First-principles data

## clean Si(100)-p(2×2) buckled-dimer surface after addition of 1.7 HBr per nm², recoil ejection of Br from the surface, outermost Br atom with 1 Br-Si bond to the surface, recoil along the outward surface normal, 1.18 nm² cell, 0 K
r²SCAN molecular dynamics results
remark: not checked against measurements
outward kinetic energy of the emitted bromine atom far from the surface, estimated for a recoil of 5.03 eV: 0.26 eV
outward kinetic energy of the emitted bromine atom far from the surface, estimated for a recoil of 5.397 eV: 0.67 eV